Si, (B_Si–Ga_Si) defect complex, charge -1, spin 1/2, about C3v symmetry, nucleus: Si with 4 Si at 2.36 to 2.40 Å, 3.63 Å from the atom with the most spin, mean of 3 alike; r2SCAN on HSE06 geometries (remark: probably depends on the cell's size; the isotropic part lacks core polarization); Si-29 contact hyperfine constant -22.1 MHz; anisotropic ²⁹Si hyperfine constant b (A∥ = a + 2b) -5.63 MHz
4H-SiC (No. 186), (N_C–N_i) defect complex, 4H polytype, charge +1, spin 1/2, on the quasi-cubic site of C, about Cs symmetry, nucleus: Si with 4 C at 1.80 to 1.88 Å, 1.8 Å from the atom with the most spin, mean of 2 alike; PBEsol on HSE06 geometries (remark: the isotropic part lacks core polarization); Si-29 contact hyperfine constant 25.3 MHz; anisotropic ²⁹Si hyperfine constant b (A∥ = a + 2b) 0.59 MHz
β-Si3N4, Cr_Si, charge -2, spin 2, about Cs symmetry, nucleus: Si with 4 N at 1.64 to 1.76 Å, 3.08 Å from the atom with the most spin, mean of 2 alike; PBEsol on HSE06 geometries (remark: the isotropic part lacks core polarization); Si-29 contact hyperfine constant -9.71 MHz; anisotropic ²⁹Si hyperfine constant b (A∥ = a + 2b) -0.45 MHz
α-quartz SiO2, S_O, charge +1, spin 1/2, about C1 symmetry, nucleus: Si with 3 O at 1.58 to 1.59 Å and 1 S at 2.17 Å, 2.17 Å from the atom with the most spin, mean of 2 alike; DD-PBE0 on HSE06 geometries (remark: the isotropic part lacks core polarization); Si-29 contact hyperfine constant 21.2 MHz; anisotropic ²⁹Si hyperfine constant b (A∥ = a + 2b) 0.56 MHz
Si2N2O (Cmc21), Zn on Si's site, charge 0, spin 1, about C1 symmetry, nucleus: Si with 1 O at 1.61 Å and 3 N at 1.71 to 1.73 Å, 1.73 Å from the atom with the most spin; DFT-HSE06 (remark: the isotropic part lacks core polarization); Si-29 contact hyperfine constant 15.6 MHz; anisotropic ²⁹Si hyperfine constant b (A∥ = a + 2b) 0.18 MHz